First-principles data

Q: What does AM05 give for L12 scandium trialuminide?
A: The volume is 17 Å³/atom.